Computed values

* cubic Ba$_2$CuH$_6$ in Fm-3m: r²SCAN mean atomic volume 13.7 Å³/atom
* tetragonal Y$_8$Ru$_4$N$_3$ in P4mm: r2SCAN+rVV10 signed spin polarisation of the current (majority +, minority −) -19 %, RMS Fermi velocity v$_F$,rms 3.27 10⁵ m/s, minimum directional plasma frequency 0.68 eV, ρλ 26.9 10⁻¹⁶ Ω m², resistivity–mean free path product along the most favorable axis 18.6 10⁻¹⁶ Ω m², worst-axis ρλ product 256.1 10⁻¹⁶ Ω m²
* (11-21)-oriented hexagonal YAgCd surface in P-62m: PBEsol surface energy 1.09 J m-2
* tetragonal TiTaH$_3$ in P4/nmm, element: H: PET-OMat, harmonic (on a structure that the potential relaxed and DFT didn't) minimum optical mode frequency at Γ from a machine-learning force field (MLFF, imaginary modes negative) 110 cm-1, highest Γ-point phonon frequency without LO-TO splitting (machine-learning potential) 1344 cm-1, minimum phonon frequency over cell-doubling q-points with a machine-learned interatomic potential (negative values denote imaginary frequencies) 29 cm-1, most negative phonon frequency (MLIP, 0 if no imaginary modes) 0 cm-1, highest phonon frequency from a machine-learned interatomic potential 1344 cm-1, average phonon frequency from a machine-learning interatomic potential 791 cm-1
* tetragonal SrMnSbF in P4/nmm: r²SCAN ρ$_{calc}$ 5.32 g/cm^3, formation energy ΔE$_{cp}$ relative to the most competing phases -44 meV per atom, cohesive energy 4.17 eV/atom
* defect chalcopyrite CdGa$_2$Se$_4$: GW (G0W0@r2SCAN) calculated electronic band gap 2.79 eV; vs measured: band gap 2.32 eV (defect chalcopyrite, direct, unpolarized optical absorption)
* cubic ThRhBi in F-43m: HSE06 calculated electronic band gap 1.02 eV
* NiAs2 in Fm-3m: PBEsol heat of formation -0.17 eV/atom
* tetragonal YNbO$_4$ in I4$_1$/amd: r²SCAN ρ$_{calc}$ 4.67 g/cm^3, formation energy ΔE$_{cp}$ relative to the most competing phases 121 meV per atom, cohesive energy 6.99 eV/atom; vs measured: YNbO4 (C2/c): density 5.52 g/cm³
* hexagonal Re$_2$Si in P6$_3$/mmc: phonons alone in PBEsol, at 300 K electron mean free path λ (300 K) 2.4 nm
* antifluorite Li$_2$O: r2SCAN, averaged at 300 K direction-averaged hole mass 2.18 m_e
* hexagonal Cu$_2$Sn$_3$S$_7$ in P6$_3$: r²SCAN mean atomic volume 20.9 Å³/atom
* tetragonal Ti$_5$AlSb$_2$ in I4/mcm: r²SCAN RMS Fermi velocity v$_F$,rms 2.36 10⁵ m/s
* monoclinic Li$_2$LaSiN$_3$ in C2/m: r2SCAN, averaged at 300 K direction-averaged hole mass 1.15 m_e
* Zr5Ti9S28 in P2/m: r2SCAN+rVV10 frequency of the lowest-lying optical mode 15 cm-1, maximum zone-center phonon frequency with LO-TO splitting 386 cm-1
* orthorhombic Ca$_5$MgP$_4$ in Pnma: r2SCAN, of the electrons alone, at long wavelengths birefringence 0.012, refractive index 2.698
* tetragonal NaAlS$_2$ in I-42d: r²SCAN optical dielectric constant 3.80
* monoclinic LiYCSe in C2/m: a learned potential, harmonic, on a structure that the potential relaxed and DFT didn't minimum optical mode frequency at Γ from a machine-learning force field (MLFF, imaginary modes negative) 83 cm-1, highest Γ-point phonon frequency without LO-TO splitting (machine-learning potential) 1497 cm-1, minimum phonon frequency over cell-doubling q-points with a machine-learned interatomic potential (negative values denote imaginary frequencies) 41 cm-1, most negative phonon frequency (MLIP, 0 if no imaginary modes) 0 cm-1, highest phonon frequency from a machine-learned interatomic potential 1497 cm-1, average phonon frequency from a machine-learning interatomic potential 304 cm-1
* K3Ag3As2 in R-3m, temperature: 300: Boltzmann equation in PET-MAD, on a structure that the potential relaxed and DFT didn't MLIP-BTE fraction of phonon thermal conductivity arising from intermode tunneling at 300 K 20 %, fraction of the scattering of heat-carrying phonons arising from four-phonon (4ph) processes at 300 K in a Boltzmann transport calculation with a machine learning interatomic potential (MLIP) 15 %, cutoff MFP giving half of the total lattice thermal conductivity at 300 K by the BTE with a machine-learned force field 6.8 nm
* monoclinic Cs$_2$TlInCl$_6$ in P2$_1$/c: r2SCAN+rVV10 mean atomic volume 32.9 Å³/atom
* spinel ZnGa$_2$O$_4$: r2SCAN, of the electrons alone, at long wavelengths refractive index 1.960, birefringence 0.000; vs measured: refractive index 1.948 (spinel, single crystal, at 600 nm, ellipsometry)
* CsTlI2 in P4/mmm: HSE06 calculated electronic band gap 3.41 eV
* orthorhombic ordered Hf$_{0.5}$Zr$_{0.5}$ in Pmma: PBEsol 300 K nanowire resistivity for a square cross section 8 nm on a side 48.7 μΩ cm
* tetragonal SrMg$_3$Pd in P4/mbm: r²SCAN net magnetization 0.00 μB/atom
* orthorhombic NbNBr$_2$ in Imm2: r2SCAN+D4 ρ$_{calc}$ 4.51 g/cm^3, formation energy ΔE$_{cp}$ relative to the most competing phases 284 meV per atom
* rhombohedral LaOF in R-3m: HSE06 calculated lowest direct bandgap 6.02 eV
* triclinic Pb$_2$AuI$_7$ in P-1: r2SCAN+rVV10 net magnetization 0.00 μB/atom
* monoclinic CsTaWO$_6$ in Cm: r²SCAN heat of formation -2.59 eV/atom
* α-Al$_2$O$_3$ in R-3c: r²SCAN heat of formation -3.31 eV/atom; vs measured: formation enthalpy -1675.3 kJ/mol (α-corundum, 298 K)
* cubic NaSrHfSbO$_6$ in F-43m: r2SCAN with independent particles and HSE06's gap independent-particle electronic dielectric constant 3.49, V$_d$ 46.6, polarization anisotropy of the absorption onset 0.00 eV, α(589 nm) 0.00 per μm
* cubic ordered Mg$_{0.5}$Hg$_{0.5}$ in Pm-3m: linear response in PBEsol electron-phonon coupling constant λ 0.53
* trigonal K$_3$Sn$_2$GeSb$_3$ in P3m1: r2SCAN+rVV10 heat of formation -0.39 eV/atom